At the rev-vdW-DF2 level, rhombohedral graphite (C) (R-3m) (-3.6% biaxial strain in the (0001) plane) shows an energy relative to the unstrained cell of 97.96 meV/atom and a mean in-plane stress, positive in tension of -53.96 GPa. At the r²SCAN level, tetragonal C₂CsCu (P4₂/mmc) (under uniaxial strain of +1.5% in the [110] direction, other dimensions fixed) shows an energy relative to the unstrained cell of 1.501 meV/atom and a uniaxial stress, positive in tension of 1.133 GPa. At the rVV10 level, trigonal SSb (P3̄m1) (+2.25% shear, axes [112̄0] and [0001]) shows an energy relative to the unstrained cell of 0.913 meV/atom and a shear stress of 0.507 GPa. At the GGA-PBEsol level, monoclinic CaO₄Rb₂Th (P2/m) (+2.4% (010) biaxial strain) shows an energy relative to the unstrained cell of 8.658 meV/atom and a mean in-plane stress, positive in tension of 3.084 GPa. According to GGA-PBEsol, trigonal Al₂C₂Sr (P3̄m1) (+2.4% (0001) biaxial strain) has an energy relative to the unstrained cell of 13.81 meV/atom and a mean in-plane stress, positive in tension of 6.456 GPa. At the r²SCAN level, rhombohedral BrCl₂K (R3̄m) (+4.5% shear, axes [11̄00] and [0001]) shows an energy relative to the unstrained cell of -0.086 meV/atom and a shear stress of -0.017 GPa. At the PET-MAD-S 1.6+D3(BJ) (machine-learned potential) level, high-temperature hexagonal Al₂BaO₄ (uniaxial strain ε = +0.75% along [11̄00]) shows an energy relative to the unstrained cell of 0.287 meV/atom and a uniaxial stress, positive in tension of 0.835 GPa. At the r²SCAN level, monoclinic N₆Zn (C2) (-2.4% (001) biaxial strain) shows an energy relative to the unstrained cell of 2.573 meV/atom and a mean in-plane stress, positive in tension of -1.241 GPa. According to GGA-PBEsol, trigonal BaCu₂GeS₄ (P3₁21) (-0.8% (0001) biaxial strain) has an energy relative to the unstrained cell of 0.977 meV/atom and a mean in-plane stress, positive in tension of -0.941 GPa. According to MACE-MPA-0 (machine-learned potential), cubic OZn (F4̄3m) (+1.6% biaxial strain parallel to (110), zero out-of-plane strain) has an energy relative to the unstrained cell of 5.614 meV/atom and a mean in-plane stress, positive in tension of 4.359 GPa. According to SCAN, alpha-O₂Pb (Pbcn) (under uniaxial strain of +1% in the [100] direction, other dimensions fixed) has an energy relative to the unstrained cell of 1.221 meV/atom and a uniaxial stress, positive in tension of 2.192 GPa. According to mBEEF, trigonal AlAs₃Ga₃P (P3m1) (-2% (0001) biaxial strain) has an energy relative to the unstrained cell of 0.811 meV/atom and a mean in-plane stress, positive in tension of -3.967 GPa.